Simulation summary

When a neutral Y vacancy in Y2Ir3PtSi4 [P-4m2] (30-atom cell) is calculated with r2SCAN+D3(BJ), the density of electronic states g(E) within roughly 0.4 eV on either side of the Fermi level is 0.450 states/eV per atom. When the V_{Zn}^{0} defect (site 1 of 5) in TiAg3Zn12 [P4/mmm, no. 123] (32-site supercell) is calculated with HSE06, the density of electronic states g(E) within roughly 0.4 eV on either side of the Fermi level is 0.270 states/eV per atom. When the Ag_{Cu} defect (site 3 of 4) in ordered Mg0.75Zn0.25Cu2 [Cm, no. 8] (sublattice concentration 1/24) is calculated with r2SCAN+SOC, the density of electronic states g(E) within roughly 0.4 eV on either side of the Fermi level is 0.359 states/eV per atom. When Cd substituting for Ga in Ba2Au6ZnGa [R-3m] (1 in 4) is calculated with r2SCAN+SOC, the density of electronic states g(E) within roughly 0.4 eV on either side of the Fermi level is 0.398 states/eV per atom. When Ta6PtSn [Pm-3, no. 200] is calculated with LDA, the density of electronic states g(E) within roughly 0.4 eV on either side of the Fermi level is 1.125 states/eV per atom. We ran HSEsol on the Ga_{In} defect in Sr2Pt4Zn3In [P-4m2, no. 115] (sublattice concentration 1/4) and found that its density of electronic states g(E) within roughly 0.4 eV on either side of the Fermi level is 0.290 states/eV per atom. When the Lu_{Y} defect (6-fold site) in Y8CP3Se3 [R-3m, no. 166] (sublattice concentration 1/16) is calculated with OFR2, the density of electronic states g(E) within roughly 0.4 eV on either side of the Fermi level is 0.479 states/eV per atom. We ran SCAN+rVV10 on a neutral Ta vacancy in Hf3TaRu4 [P4/mmm] (32-atom cell) and found that its density of electronic states g(E) within roughly 0.4 eV on either side of the Fermi level is 0.200 states/eV per atom. When rock-salt lanthanum monoantimonide is calculated with HSE06, the density of electronic states g(E) within roughly 0.4 eV on either side of the Fermi level is 0.084 states/eV per atom. When the W_{Sn} defect in IrSn [P-3m1, no. 164] (sublattice concentration 1/18) is calculated with LDA, the density of electronic states g(E) within roughly 0.4 eV on either side of the Fermi level is 0.425 states/eV per atom. We ran r2SCAN on the V_{Cu}^{0} defect in quadruple perovskite YFe4Cu3O12 [Im-3, no. 204] (40-site supercell) (remark: doubtful) and found that its density of electronic states g(E) within roughly 0.4 eV on either side of the Fermi level is 0.225 states/eV per atom, its spin polarisation of the electronic states near the Fermi level is 15.35 %, its total spin magnetic moment of the cell is 26.7 Bohr magnetons and its maximum local spin moment is 3.226 Bohr magnetons. We ran rMS-RPBEl on the Pb_{Sn} defect in La2YSn [P4/mmm, no. 123] (25% Pb doping) and found that its density of electronic states g(E) within roughly 0.4 eV on either side of the Fermi level is 1.196 states/eV per atom. We ran r2SCAN on the V_{Ag}^{0} defect in Pd3AgCu2 [P-3m1, no. 164] (54-site supercell) and found that its density of electronic states g(E) within roughly 0.4 eV on either side of the Fermi level is 0.502 states/eV per atom. We ran r2SCAN on the V_{Sc}^{0} defect (8-fold site) in Mg5Sc3 [Cmmm, no. 65] (32-site supercell) and found that its density of electronic states g(E) within roughly 0.4 eV on either side of the Fermi level is 0.838 states/eV per atom. When Ta2W2Ru [I4/mmm] is calculated with HSE06, the density of electronic states g(E) within roughly 0.4 eV on either side of the Fermi level is 0.506 states/eV per atom. When Fe substituting for Mn in TiMn2 [Fd-3m] (1 in 16) is calculated with PBEsol, the density of electronic states g(E) within roughly 0.4 eV on either side of the Fermi level is 1.275 states/eV per atom, the spin polarisation of the electronic states near the Fermi level is 11.30 %, the total spin magnetic moment of the cell is 8.121 Bohr magnetons and the maximum local spin moment is 1.118 Bohr magnetons.